First-principles data

Crystal	Symmetry	System	Theory	Remark	Result
ordered Ga0.25Al0.75P	Amm2, No. 38	neutral P vacancy (next to 4 Al), 32-atom supercell	TPSS	-	net spin moment of the cell 1 μB; largest spin moment on one atom 0.072 μB
Hf2SSe3	P3m1	Ta substituting for Hf (next to 3 S and 3 Se), 1 in 8	r2SCAN+D3(BJ)	doubtful	net spin moment of the cell 0.997 μB; largest spin moment on one atom 0.493 μB
RbSO4F	P-1	N substituting for O (site 4 of 4), 1 in 16	DFT-PBEsol	-	net spin moment of the cell 1 μB; largest spin moment on one atom 0.456 μB
HfFeZn4 intermetallic	F-43m, No. 216	Ta replacing Hf, substituted fraction x = 1/4	r2SCAN+rVV10	doubtful: the moment doesn't fit the electron count, so bands are partly filled on this k-mesh	net spin moment of the cell 5.593 μB; largest spin moment on one atom 2.571 μB
β-Y2Si2O7	C2/m, No. 12	Ca replacing Y, substituted fraction x = 1/6	mTASK	-	net spin moment of the cell 1 μB; largest spin moment on one atom 0.284 μB
lead hafnium titanium oxide (Pb3Hf2TiO9)	P3m1, No. 156	Nb replacing Hf (site 1 of 2), substituted fraction x = 1/4	DFT-PBEsol	doubtful: the moment doesn't fit the electron count, so bands are partly filled on this k-mesh	net spin moment of the cell 0.500 μB; largest spin moment on one atom 0.222 μB
calcium lanthanum silver fluoride (Ca2LaAgF8)	I4/mmm, No. 139	neutral Ca vacancy, 24-atom supercell	DFT (r2SCAN)	-	net spin moment of the cell 2 μB; largest spin moment on one atom 0.608 μB
Ruddlesden-Popper Sr2TiO4	I4/mmm, No. 139	Na replacing Sr, substituted fraction x = 1/10	DFT (r2SCAN)	-	net spin moment of the cell 1 μB; largest spin moment on one atom 0.118 μB
Li2BaSiSSe3	Cm, No. 8	Br replacing Se (site 1 of 2), substituted fraction x = 1/12	DFT (r2SCAN)	-	net spin moment of the cell 1 μB; largest spin moment on one atom 0.273 μB
strontium ruthenium oxide (Sr2Ru3O8)	C2/m, No. 12	neutral Ru vacancy (site 1 of 2), 26-atom supercell	HSE03	-	net spin moment of the cell 8 μB; largest spin moment on one atom 1.856 μB
ZnN2H4Te	P21, No. 4	neutral H vacancy (site 4 of 4), 32-atom supercell	DFT (LDA)	-	net spin moment of the cell 1 μB
barium scandium bismuth oxide (Ba2ScBiO6)	R-3, No. 148	Cl replacing O, substituted fraction x = 1/18	DFT (r2SCAN)	-	net spin moment of the cell 1 μB; largest spin moment on one atom 0.169 μB